## Al3Zr (space group I4/mmm), interstitial C next to a vacancy of Al, vacancy on the 4d Al site, in a hole beside the vacant site, D023 structure
LAK + defect scattering theory results
remark: not checked against measurements
Tr(Δρ0)/(3c) (c → 0): 28.1 μΩ cm per at.%

## Al6Re (space group Cmcm, orthorhombic), N interstitial paired with a vacant Al site (N_i–Vac_Al), vacancy on the 8e Al site, in a hole beside the vacant site
RPBE + defect scattering theory results
remark: not checked against measurements; only the initial slope, as a whole at.% may add far less; another form may be the real one
Tr(Δρ0)/(3c) (c → 0): 94.2 μΩ cm per at.%